First-principles data

B3LYP-D4/C-PCM run on TS1 for HF-induced cleavage of the Si-Si bond of the Si cluster model SiF3-SiH2SiH3 in water, 3 further explicit waters, etchant at 1 mol/L, associative path; at this point: Si-F forms and 2 H transfers finished: Si-Si distance (bond to the leaving group) = 2.325 Å, magnitude of the imaginary frequency = 65 cm-1, Si-F distance (forming bond) = 2.543 Å, angle between the forming bond and the bond to the leaving group = 73 degrees
rev-vdW-DF2 run on bromine-assisted abstraction Si2H6* + Br* → SiH3SiH2* + HBr* on Mo(321) precovered with 6.3 Br per nm², 1.11 nm² cell (remark: not checked against measurements; an adsorbed state may be short-lived; it may split as it lands; the layer rearranges into a higher form than its reference, and a lower one may exist) finished: reaction energy (each species adsorbed separately) = 0.84 eV
RPBE//rev-vdW-DF2 run on reaction MoH2Cp2* + H* → MoH2(Cp)* + CpH* on Si-terminated Mo5Si3(110) (remark: this method puts whole depositions too far uphill) finished: reaction energy (each species adsorbed separately) = -1.75 eV
r2SCAN ΔSCF on r2SCAN+rVV10 geometries run on hydroxyl-covered anatase TiO2(001) with a terminal OH density of 4.7 × 10¹⁴ cm⁻², N atom (bonded to 2 C and Hf, and to Ti of the surface; one of 2 alike) of intact adsorbed Hf(NMe2)4, coverage 0.78 per nm² (remark: its lab check passed, but had no case like this; the real surface's full reconstruction is left out; at best metastable, as a reacted form is lower) finished: core-level N 1s binding energy (from the vacuum level of the adsorbate-free surface, calibrated to one measured line) = 403.34 eV
r2SCAN+rVV10//rev-vdW-DF2 run on dissociation of SiH2Cl2* into SiH2Cl* and Cl* on the Si-terminated (112) surface of tetragonal WSi2 precovered with 14.5 Si/nm², 1.24 nm² cell (remark: not checked against measurements; the surface itself rearranges; the layer rearranges into a lower form than its reference; an adsorbed state may be short-lived; the search may have missed a lower arrangement of the layer) finished: reaction energy (each species adsorbed separately) = -1.31 eV
r2SCAN ΔSCF run on amorphous oxide with a metal composition of In:Ga:Zn = 3:2:1, O atom (neighbours Zn at 2.09 Å (which has 3 O), In at 2.11 Å (5 O), In at 2.11 Å (5 O), In at 2.33 Å (6 O); 2.56 Å from the defect) at interstitial H (charge -1; as H on metal; nearest metals Zn at 1.6 Å, In at 1.9 Å, In at 2.8 Å, Ga at 3.1 Å and In at 3.4 Å) (remark: not checked against measurements; a learned potential made the glass; usually not the lowest form at this charge; includes a lasting rearrangement of the glass; without the cell's charged background, about 0.2 eV higher per unit of positive charge) finished: core-level O 1s binding-energy shift (relative to its element's mean in the defect-free film) = 0.11 eV
ωB97M-V/SMD//B3LYP-D4 run on reaction SiH3-H + OH⁻ in water with N(CH3)4⁺, breaking the Si-H bond, 3 further explicit waters, etchant at 1 mol/L, its parts already together, associative path (remark: this method missed its lab check; rough, as its top isn't a saddle) finished: gas-phase electronic part of the Gibbs energy barrier at 25 °C = 60.7 kJ/mol, continuum solvation part of the Gibbs energy barrier at 25 °C = -40.7 kJ/mol, zero-point part of the Gibbs energy barrier at 25 °C = -5.4 kJ/mol, thermal enthalpy part of the Gibbs energy barrier at 25 °C = 3.8 kJ/mol, entropic (-TΔS) part of the Gibbs energy barrier at 25 °C = 26.8 kJ/mol
optB86b-vdW on r2SCAN geometries run on cubic RhAl [Pm-3m, No. 221], vacancy-mediated Ru diffusion, starting from Ru on Al's site and a vacancy of Al, whose lowest pair has Ru moved to Rh's site (remark: not checked against measurements; the host rearranges differently round the pair and the lone vacancy) finished: solute-vacancy binding energy (positive if they attract) = 0.45 eV
PBE0-D3(BJ)//ωB97X-D3(BJ) run on gas-phase oxidative addition Ir(acac)(cod) + CH4 → IrH(acac)(CH3)(cod), acac: acetylacetonate, cod: 1,5-cyclooctadiene (remark: the same calculation in ωB97M-V missed its lab check on activation energies) finished: activation enthalpy at 298 K (from separated reactants, singlet path) = 124.3 kJ/mol
RPBE//rev-vdW-DF2 run on atomic O adsorbed on Ru(10-15) precovered with 1.2 dmpd per nm², 1.69 nm² cell, dmpd: 2,4-dimethylpentadienyl (remark: the same calculation in rev-vdW-DF2 missed its lab check on clean surfaces; the clean surface's cell may differ in width) finished: change in adsorption energy from the clean surface (positive if weaker) = -0.04 eV
r²SCAN run on an O vacancy holding one H in amorphous Sn-Zn oxide (Sn:Zn = 1:2), charge -1, with H bonded to Zn at 1.75 Å, Sn at 2.00 Å, and 2.39 Å from the nearest O (remark: a learned potential made the glass; this method's wavenumbers just missed their lab check) finished: highest harmonic wavenumber of H = 1235 cm-1, Bader charge of H = -0.51 e
transition-state theory on RPBE//r2SCAN+rVV10 run on otherwise uncovered GaP(110), reaction AsH2* → AsH* + H* (decomposition of an adsorbed fragment; the group's H moves to a surface P atom that is three or more bonds from its site, and its As atom bonds to a surface P atom that is three or more bonds from its site) at two bonded surface atoms (Ga-AsH2 and P-H), 1.25 nm² cell (remark: r2SCAN+rVV10 missed its lab check on barriers; the saddle may be that of another motion) finished: log10 of the rate constant of crossing the barrier in s⁻¹ (400 °C) = 2.0, log10 of the rate constant of crossing the barrier in s⁻¹ (550 °C) = 4.0, log10 of the rate constant of crossing the barrier in s⁻¹ (700 °C) = 5.4